{"compound": "N vacancy near the interface of Si3N4 on the polar faces of GaN", "system": "1.2 Å into the amorphous Si3N4 from interface 1, the Ga face, (0001), of GaN against Si3N4, total charge +2, reaction: H in the N vacancy → the vacancy + H on a nearby anion", "method": "r2SCAN", "remark": "one path at one site in one model; a higher saddle may be missing; more than one step, with one saddle converged; the products have a lower arrangement; not checked against measurements", "reverse barrier [eV]": 2.39}
{"compound": "Mo(110) clean surface", "system": "reaction NMe2* + H* → HNMe2 (ligand's removal by adsorbed hydrogen; following HNMe2 → NMe2* + H*), surface supercell of 1.12 nm²", "method": "rev-vdW-DF2//r²SCAN+rVV10", "remark": "not checked against measurements; its electronic state is in doubt", "reverse activation barrier measured from the adsorbed final state [eV]": 0.82}
{"compound": "O-vacancy center near the dielectric/semiconductor interface of HfO2/SiO2/s-Si0.75Ge0.25(001) (strained to Si)", "system": "0.7 Å into the amorphous SiO2 from interface 1, the upper (001) face of Si0.75Ge0.25 against SiO2, total charge 0, reaction: Si-Si + H2 → Si-H + H-Si", "method": "r²SCAN+rVV10", "remark": "one path at one site in one model; not checked against measurements", "reverse barrier [eV]": 2.33}
{"compound": "β-Si3N4(0001) with 6.0 NH2 and 6.0 NH per nm²", "system": "reaction N-SiH2Cl* + N2H4 → N-SiH2(NHNH2)* + HCl (co-reactant's ligand exchange; following N-H* + SiH2Cl2 → N-SiH2Cl* + HCl; the grafted Si is bonded to one NH of the surface), 1.50 nm² cell", "method": "r²SCAN+rVV10", "remark": "this method missed its lab check on barriers; other bonds change too", "reverse activation barrier measured from the adsorbed final state [eV]": 0.61, "overall activation energy, largest rise from any state to a later one, with desorption included [eV]": 1.07}
{"compound": "Si(111):H (1 H per top Si)", "system": "etch step (*Si)Si(OH)3 + H2O(g) + NH3(g) → *SiH + NH3(g) + Si(OH)4(g) (H2O breaking the last Si-Si back bond, with NH3 as the proton's relay; once the site has reacted with 2 H2O), in-plane cell area of 1.15 nm²", "method": "HSE06-D3(BJ)//r²SCAN+rVV10 with a CCSD(T) cluster correction", "remark": "r2SCAN+rVV10 missed its lab check on barriers; a higher saddle may lie on the way; may include the relief of strain in an etched pit", "E(TS) − E(adsorbed products) [eV]": 2.05}
{"compound": "otherwise H-covered Si(001)-2×1", "system": "reaction PH2* + H* → PH* + H2(g) (elimination from an adsorbed fragment; the group's H leaves with the other site's H) at the two atoms of one dimer (Ge-PH2 and Ge-H), 2.36 nm² cell", "method": "RPBE//r²SCAN+rVV10", "remark": "not checked against measurements; a spin crossing wasn't calculated; the path's product lies well above the lowest", "reverse activation barrier measured from the adsorbed final state [eV]": 0.05}
{"compound": "Si dangling bond (three Si back bonds) near the interface of HfO2/SiO2/Si(001)", "system": "0.6 Å into the Si from interface 4, the lower (001) face of Si against SiO2, total charge 0, reaction: Si• + NH3 → Si-NH2 + H", "method": "r²SCAN+rVV10", "remark": "one path at one site in one model; the released atom ends up bonded, not free; the bonds that change differ from those named; the products have a lower arrangement; not checked against measurements", "reverse barrier [eV]": 0.31, "E_FS − E_IS [eV]": 1.02}
{"compound": "near-interfacial V_O in model 2 of an amorphous SiO2/InGaZnO4 bilayer, both layers amorphous", "system": "5.4 Å into the amorphous SiO2 from interface 1, total charge 0, reaction: Si-Si + H2S → Si-SH + H-Si", "method": "RPBE", "remark": "one path at one site in one model; an end point may not be fully relaxed; more than one step, with one saddle converged; not checked against measurements", "reverse barrier [eV]": 1.77}
{"compound": "C dangling bond back-bonded to three Si atoms near the Al2O3/4H-SiC(0001) interface", "system": "1.0 Å into the 4H-SiC from interface 2, the C face, (000-1), of 4H-SiC against Al2O3, total charge 0, reaction: among the atoms of C• + H2, a step that breaks C-H and Al-H and forms C-H, Al-H and Al-H", "method": "r2SCAN", "remark": "one path at one site in one model; a more direct path may be much lower; an end point may not be fully relaxed; more than one step, with one saddle converged; the same calculation in HSE06 missed its lab check", "reverse barrier [eV]": 0.88}
{"compound": "oxygen vacancy (V_O) close to the interface between amorphous Al2O3 and amorphous SiO2", "system": "2.1 Å into the amorphous Al2O3 from interface 1, total charge +1, reaction: H in the O vacancy → the vacancy + H on a nearby anion", "method": "HSE06", "remark": "one path at one site in one model; the products have a lower arrangement; not checked against measurements", "reverse barrier [eV]": 0.46, "E_FS − E_IS [eV]": 2.50}
{"compound": "oxygen vacancy (V_O) close to the interface between amorphous HfO2 and amorphous InGaZn4O7", "system": "1.8 Å into the amorphous HfO2 from interface 1, total charge +2, reaction: H in the O vacancy + H on a nearby anion → the vacancy + H2", "method": "HSE06", "remark": "one path at one site in one model; may include a change elsewhere in the stack; not checked against measurements", "reverse barrier [eV]": 0.81}
{"compound": "regular In–O bond near the interface between amorphous InGaZnO4 and amorphous Al2O3 on top of it", "system": "3.3 Å into the amorphous InGaZnO4 from interface 2, total charge 0, reaction: In-O + H2 → In-H + H-O", "method": "RPBE", "remark": "one path at one site in one model; may include a change elsewhere in the stack; the products have a lower arrangement; not checked against measurements", "reverse barrier [eV]": 0.11, "E_FS − E_IS [eV]": 0.90}
{"compound": "O-vacancy defect near the interface between Si4O5N2 and Si(001)", "system": "0.3 Å into the amorphous Si4O5N2 from interface 1, total charge 0, reaction: Si-Si + HF → Si-F + H-Si", "method": "HISS", "remark": "one path at one site in one model; not checked against measurements", "reverse barrier [eV]": 3.09}
{"compound": "clean (-111) facet of m-HfO2", "system": "etch step Cl2(g) → Cl (on 1 Hf and 1 O) + Cl (on 1 Hf) (Cl2 breaking its Cl-Cl bond), cell area 1.31 nm²", "method": "HSE06-D3(BJ)//r²SCAN+rVV10", "remark": "not checked against measurements; a higher saddle may lie on the way; the saddle covers only a later part of the step; the saddle covers only part of the step", "reverse barrier [eV]": 0.46}
{"compound": "α-cristobalite SiO2(101) slab terminated by 4.9 single Si–OH groups per nm² of surface", "system": "etch step (*O)3Sn(OH) + HF(g) → (*O)3SnF + H2O(g) (HF replacing OH; Sn in place of the reacting Si atom), in-plane cell area of 1.63 nm²", "method": "rev-vdW-DF2//r²SCAN+rVV10", "remark": "r2SCAN+rVV10 missed its lab check on barriers; a higher saddle may lie on the way; the saddle covers only a later part of the step; the saddle covers only part of the step", "E(TS) − E(adsorbed products) [eV]": 0.12}
{"compound": "Ge dangling-bond defect of the Ge_2O≡Ge type near the interface of GeO2 on Ge(001)", "system": "0.9 Å into the Ge from interface 1, total charge 0, reaction: Ge-H + H′2 → Ge-H′ + HH′", "method": "RPBE", "remark": "one path at one site in one model; an end point may not be fully relaxed; more than one step, with one saddle converged; the path dips below its end; not checked against measurements", "reverse barrier [eV]": 2.54}